Calculated properties

Task: estimate the r2SCAN result for Gd3Lu4ScH8O8 (space group P1).
Answer: shear modulus μ 46 GPa and Young's modulus E 119 GPa

Task: estimate the r2SCAN result for rhombohedral magnesium orthotellurate (space group R-3, #148).
Answer: shear modulus μ 77 GPa and Young's modulus E 194 GPa

Q: What does r2SCAN give for Sc6Hf2N7 (space group P3m1)?
A: The shear modulus μ is 134 GPa and the Young's modulus E is 327 GPa.

Task: estimate the r2SCAN+rVV10 result for CuGe2SiSbTe (space group P3m1).
Answer: shear modulus μ 31 GPa and Young's modulus E 81 GPa

Q: What does r2SCAN give for hexagonal Nb$_{12}$BeAl$_{4}$SiC$_{6}$ (space group P-6, #174)?
A: The shear modulus μ is 119 GPa and the Young's modulus E is 294 GPa.

Q: What does r2SCAN+rVV10 give for Cs2NiTe3 (space group P21/m)?
A: The shear modulus μ is 6 GPa and the Young's modulus E is 16 GPa.

Task: estimate the r2SCAN result for rhombohedral RhAg$_{12}$Au$_{7}$Zn$_{8}$ (space group R3m, #160).
Answer: shear modulus μ 25 GPa and Young's modulus E 71 GPa

Q: What does r2SCAN+U give for triclinic nickel dichromate (space group P-1, #2)?
A: The shear modulus μ is 20 GPa and the Young's modulus E is 40 GPa.

Task: estimate the r2SCAN+U result for rhombohedral neodymium aluminate.
Answer: shear modulus μ 128 GPa and Young's modulus E 318 GPa

Q: What does r2SCAN give for KBa3BiTe2 (space group Cc)?
A: The shear modulus μ is 15 GPa and the Young's modulus E is 38 GPa.

Task: estimate the r2SCAN result for orthorhombic DyCoSi (space group Pnma, #62).
Answer: shear modulus μ 62 GPa and Young's modulus E 154 GPa

Task: estimate the r2SCAN result for cubic Nd$_{3}$InB$_{24}$ (space group Im-3m, #229).
Answer: shear modulus μ 112 GPa and Young's modulus E 276 GPa

Task: estimate the r2SCAN result for hexagonal Zr$_{5}$ZnSb$_{3}$ (space group P6$_{3}$/mcm, #193).
Answer: shear modulus μ 75 GPa and Young's modulus E 187 GPa

Q: What does r2SCAN+rVV10 give for monoclinic AgAl(AsO$_{4}$)F (space group C2/c, #15)?
A: The shear modulus μ is 31 GPa and the Young's modulus E is 85 GPa.

Task: estimate the r2SCAN result for triclinic TlSc$_{23}$Se$_{24}$S$_{24}$ (space group P1, #1).
Answer: shear modulus μ 29 GPa and Young's modulus E 74 GPa

Q: What does r2SCAN+rVV10 give for orthorhombic Ba$_{2}$NbAs$_{3}$ (space group Pnma, #62)?
A: The shear modulus μ is 22 GPa and the Young's modulus E is 57 GPa.

Task: estimate the r2SCAN+U result for tetragonal BaLa$_{2}$NiO$_{5}$ (space group P-42$_{1}$m, #113).
Answer: shear modulus μ 41 GPa and Young's modulus E 108 GPa

Q: What does r2SCAN+rVV10 give for orthorhombic K$_{2}$V$_{2}$Mo$_{2}$SiO$_{12}$ (space group P2$_{1}$2$_{1}$2$_{1}$, #19)?
A: The shear modulus μ is 34 GPa and the Young's modulus E is 83 GPa.

Q: What does r2SCAN give for monoclinic Cs$_{2}$GaAlSe$_{4}$ (space group C2, #5)?
A: The shear modulus μ is 7 GPa and the Young's modulus E is 18 GPa.

Q: What does r2SCAN+rVV10 give for monoclinic NaSr$_{4}$GaAs$_{2}$Te$_{3}$ (space group P2$_{1}$/c, #14)?
A: The shear modulus μ is 25 GPa and the Young's modulus E is 62 GPa.

Q: What does PBEsol give for ScTa3C4 (space group R-3m)?
A: The shear modulus μ is 213 GPa and the Young's modulus E is 514 GPa.

Q: What does r2SCAN give for triclinic Ag$_{8}$Au$_{2}$Te$_{5}$Br$_{30}$ (space group P-1, #2)?
A: The shear modulus μ is 4 GPa and the Young's modulus E is 10 GPa.

Task: estimate the r2SCAN result for hexagonal CdAl$_{8}$B$_{14}$ (space group P-6m2, #187).
Answer: shear modulus μ 78 GPa and Young's modulus E 200 GPa

Q: What does r2SCAN give for W2Os5SiB2 (space group P4/mbm)?
A: The shear modulus μ is 190 GPa and the Young's modulus E is 487 GPa.